Simulation summary

DD-r2SCAN predicts that N on O's site next to Sn on In's site in InGaZnO4 (P2/m) (with its cations ordered, in its lowest form at each charge) (remark: the pair may not be bound; not checked against measurements) has a (+/0) thermodynamic transition level above the valence band edge of 1.59 eV, a shift per unit pressure of the (+1/0) defect level measured from the valence band edge, E_T − E_V of -19 meV/GPa and a ∂(E_CBM − ε(+1/0))/∂P of 42 meV/GPa.